Calculated properties

r2SCAN gives the (001) face of ZrSb₂ (zirconium diantimonide) (space group P4/nmm, no. 129) a surface energy of 0.8 J/m2. r2SCAN+rVV10 gives PbBi₂S₄ (space group Pnma, no. 62) a net magnetic moment of 0.0 μB/atom. r2SCAN gives KLiS₄ (space group C2/c, no. 15) a density of 1.90 g/cm³, an energy above competing phases of 68 meV/atom and a cohesive energy of 3.10 eV/atom. HSE06 (on a learned potential's structures, which DFT didn't relax again where its forces were small, with any size correction from that potential's own relaxations, and in HSE06's lattice) predicts that BeRh2O4 (space group Pnma) has a migration barrier for interstitial Cu along the easiest path, by HSE06 of 0.09 eV. r2SCAN+rVV10 predicts that LaCdSb₂ (103) (space group P4/nmm, no. 129) has a surface energy of 0.6 J/m2. r2SCAN+U predicts that MnMoO₄ (manganese molybdate) (space group Cmcm, no. 63) has a bulk modulus of 58 GPa. HSE06 predicts that Sc₃CNCl₂ (space group R3m, no. 160) has a computed band gap of 1.2 eV. r2SCAN, against HSE06's band edges predicts that Al-site Si in CdInAlGeP₄ (space group I4̄, no. 82) has a dopant donor level below the conduction-band bottom of 0.21 eV and a defect's deepest level, from the nearer band edge of 0.21 eV. r2SCANh gives Cu16PdB16Se15S16 (space group P1) a density of 5.05 g/cm³. r2SCAN gives FrRu₂P₂ (space group Amm2, no. 38) an elongation of the equilibrium shape of 1, a flatness of the equilibrium shape of 5.61, a share of the equilibrium shape on its main form of face of 72 %, a mean surface energy of the equilibrium shape of 0.42 J/m², a formation energy of a 5 nm particle of -0.516 eV per atom and a sphericity of the equilibrium shape of 0.59. r2SCAN predicts that LuTa₅C₆ (space group C2/m, no. 12) has a bulk modulus of 305 GPa. G0W0@r2SCAN gives AgSnF₆ (space group P1̄, no. 2) (start: r²SCAN) a band gap by G0W0 from r2SCAN of 3.78 eV, a least direct gap within one spin by G0W0 from r2SCAN of 3.88 eV, a splitting of the conduction edge between the spins by G0W0 from r2SCAN of 0.00 eV and a splitting of the valence edge between the spins by G0W0 from r2SCAN of 0.00 eV. r2SCAN+rVV10 gives the (0001) surface of CsTh3N4 (space group R-3m) a surface energy of 0.4 J/m2. r2SCAN gives the (110) surface of Ti2Si2O7 (space group C2/m) an ionization energy of 4.5 eV. HSE06 gives Bi16MoSb15Te47I (space group Cm) a computed band gap of 0.0 eV. HSE06 gives Sr₂ZrGeO₆ (space group I4/m, no. 87) a computed least direct gap of 6.01 eV. r2SCAN gives BaTh₂N₃ (space group P3̄m1, no. 164) (spin-paired calculation) a formation energy of -1.5 eV/atom. r2SCAN gives Hf₆Rh₇As₃Te₄ (112̄3) (space group R3, no. 146) (remark: may be polar) a surface energy of 1.4 J/m2. r2SCAN gives Zn₂Al₂S₅ (space group P2₁, no. 4) a density of 3.06 g/cm³, an energy above competing phases of 15 meV/atom and a cohesive energy of 3.91 eV/atom. r2SCAN gives Cu₅CoAs₂Se₄ (space group P6̄m2, no. 187) (remark: the magnetic order is undecided) a net magnetic moment of 0.2 μB/atom. r2SCAN gives CsNa4LiLu8Y2O18 (space group C2/m) a formation energy of -3.2 eV/atom. HSEsol gives Ag2CdGeS4 (space group Pc) a volume of 22 Å³/atom. DD-RSH-CAM with spin-orbit coupling predicts that BiGeBO₅ (space group P3₁, no. 144) has a computed excess of the least direct gap over the band gap by DD-RSH-CAM of 0.14 eV. r2SCAN gives AlTaO₄ (aluminium tantalate) (space group C2/m, no. 12) a bulk modulus of 202 GPa.